DFT results

r2SCAN-D4//ωB97X-D3(BJ) gives the gas-phase dissociative ionization e⁻ + MeSH → CH3⁺ + SH + 2 e⁻ (parent molecule: methanethiol) (remark: not checked against measurements) a thermochemical onset at 0 K of 13.07 eV. PBEsol gives layered hexagonal (held flat) Al0.75Sc0.25N with In on 2.08% of the cation sites (stress-free, one quasi-random Al35Sc12InN48 cell) (remark: not checked against measurements) a cell length a of 3.410 Å and a lattice constant c of 4.259 Å.